Calculated properties

* monoclinic In<sub>2</sub>Ga<sub>2</sub>SbAs<sub>3</sub> [Pm, No. 6]: SCAN (remark: doubtful: it includes the strain energy of another functional's geometry) ΔE<sub>f</sub> -0.27 eV/atom
* monoclinic lutetium tantalum oxide (LuTaO<sub>4</sub>) [P2<sub>1</sub>, No. 4]: GGA-PBE ΔE<sub>f</sub> -3.25 eV/atom
* BaSnZrNbO6 [F-43m]: GGA-PBEsol ΔE<sub>f</sub> -2.67 eV/atom
* hexagonal ordered Ge<sub>0.5</sub>Sn<sub>0.5</sub>C [P-6m2, No. 187]: r2SCAN+rVV10 ΔE<sub>f</sub> 1.17 eV/atom
* MgZnO2 [Cm], Cm order with 56% unlike pairs: GGA-PBE ΔE<sub>f</sub> -2.06 eV/atom
* trigonal hafnium vanadium carbide (Hf<sub>5</sub>VC<sub>4</sub>) [P-3m1, No. 164]: MACE-MPA-0 (machine-learned potential) ΔE<sub>f</sub> -0.62 eV/atom
* Ni3Au3Sn2 [Pm]: r²SCAN ΔE<sub>f</sub> 0.00 eV/atom
* orthorhombic In<sub>3</sub>Ga<sub>2</sub>P<sub>3</sub>As<sub>2</sub> [Imm2, No. 44]: LDA ΔE<sub>f</sub> -0.25 eV/atom
* tetragonal silver neodymium oxide (AgNdO<sub>2</sub>) [I4<sub>1</sub>/amd, No. 141]: SevenNet-0 (machine-learned potential) ΔE<sub>f</sub> -2.08 eV/atom
* ZrHfSi2 [Pm]: GGA-PBEsol ΔE<sub>f</sub> -0.96 eV/atom
* monoclinic Ga<sub>2</sub>Al<sub>2</sub>N<sub>3</sub>P [Cm, No. 8]: MACE-MPA-0 (machine-learned potential) ΔE<sub>f</sub> -0.64 eV/atom
* monoclinic ordered Sb<sub>2</sub>Se<sub>1.5</sub>Te<sub>1.5</sub> [C2/m, No. 12]: rev-vdW-DF2 ΔE<sub>f</sub> -0.18 eV/atom